DFT results

pyridine adsorbed on Ru(0001), with a full layer of H in fcc hollows (not dissociated, surface concentration 0.99E14 cm-2) was studied in rev-vdW-DF2 (remark: not checked against measurements), where its adsorption energy (negative if bound) equals -0.44 eV.
Within r2SCAN+rVV10, Al(NMe2)3 adsorbed on fluorinated monoclinic HfO2(-111), with 18.3 F per nm² (not dissociated, surface concentration 0.76E14 cm-2) (remark: not checked against measurements; counts from the monomer, though the vapour can be largely dimers; the surface is metastable, as it has a lower form; a bond of the surface opens) is found to have an adsorption energy (negative if bound) of -1.96 eV.
Within HSE06-D3//r2SCAN+rVV10, Al2Cl6 adsorbed on α-cristobalite SiO2(101) with 4.9 single silanols per nm² (coverage 0.61 per nm², intact) (remark: the same calculation in r2SCAN+rVV10 missed its lab check; partly dissociated, with a bond stretched by over 18%; at best metastable, as a reacted form is lower in r2SCAN+rVV10) is found to have an adsorption energy (negative if bound) of -1.50 eV.
Within HSE06-D3//r2SCAN+rVV10, Ti(NEtMe)4 adsorbed on hydroxylated α-Al2O3(0001), with 15.3 bridging OH per nm² (not dissociated, surface concentration 0.73E14 cm-2) (remark: not checked against measurements) is found to have an adsorption energy (negative if bound) of -1.15 eV.
Within r2SCAN+rVV10, H2 on a Si(100)-(2×1) slab whose dimer atoms each carry one H (not dissociated, surface concentration 0.85E14 cm-2) (remark: not checked against measurements) is found to have an adsorption energy (negative if bound) of -0.04 eV.
Al(N(CH3)2)(CH3)2 adsorbed on Mo(110) was studied in optB88-vdW//rev-vdW-DF2 (remark: the same calculation in rev-vdW-DF2 missed its lab check; some starts fell apart, so it may be short-lived), where its adsorption energy E_ads (negative = bound) equals -2.42 eV and its formation energy ΔEf with respect to solid aluminum and gaseous CH4, NH3 and H2 equals 0.19 eV.
Within HSE06-D3//r2SCAN+rVV10, adsorbed TaCl5 on clean anatase-TiO2(101) (not dissociated, surface concentration 0.86E14 cm-2) (remark: not checked against measurements) is found to have an adsorption energy (negative if bound) of -2.39 eV.
SiMe2(NMe2)2 adsorbed on bare Cu2O(111) (not dissociated, surface concentration 0.81E14 cm-2) was studied in rev-vdW-DF2//r2SCAN+rVV10 (remark: not checked against measurements; the surface is metastable, as it has a lower form), where its adsorption energy (negative if bound) equals -1.61 eV.